Compound & Space group & Method & Bulk modulus [GPa] \\
\hline
ScTaC2 & R-3m, #166 & r2SCAN meta-GGA & 244 \\
ordered Cs0.5Li0.5Cl & P4/nmm, #129 & r²SCAN+rVV10 & 22 \\
LaRu2Si2 & I4/mmm, #139 & r2SCAN meta-GGA & 126 \\
CaB2C6 & Amm2 & r2SCAN meta-GGA & 139 \\
clinopyroxene CaCoGe2O6 & - & r²SCAN+U & 109 \\
LiV3O6 & P1, #1 & r²SCAN+U+rVV10 & 165 \\
Hf2GaSi & P21/m, #11 & r2SCAN meta-GGA & 145 \\
Fe2CoAl4 & I4/mmm, #139 & r2SCAN meta-GGA & 113 \\
NaHgAsO4 & Cmcm & r2SCAN meta-GGA & 68 \\
RaMn2Sb2 & I4/mmm, #139 & r2SCAN meta-GGA & 39 \\
Sr2CuNiN2 & Pmmm, #47 & r2SCAN meta-GGA & 97 \\
NaMgAs & P4/nmm & r²SCAN+rVV10 & 37 \\